Calculated properties

With r²SCAN, we obtain for P21/c Hf0.5Zr0.5O2 with 6.25% of the cations replaced by Sc and 6.25% by P (zero external stress, random alloy modelled by one Hf14Zr14Sc2P2O64 SQS) (remark: not checked against measurements) a shortest cell edge in the pseudocubic setting of 5.138 Å, a length of the middle pseudocubic axis of 5.178 Å and a longest pseudocubic lattice parameter of 5.356 Å. Calculations on the 13 non-hydroxyl O atoms (those within 4 Å of the defect) at interstitial H (charge +1; as a hydroxyl; nearest metals Zn at 2.3 Å, Ga at 2.6 Å, In at 2.6 Å, In at 2.7 Å and Ga at 2.9 Å) in amorphous In-Ga-Zn oxide (In:Ga:Zn = 2:3:1) with r²SCAN (remark: not checked against measurements; a learned potential made the glass; without the cell's charged background, about 0.2 eV higher per unit of positive charge) yield an average O 1s XPS binding-energy shift (initial-state approximation, referenced to the same atoms without the defect) of 0.15 eV.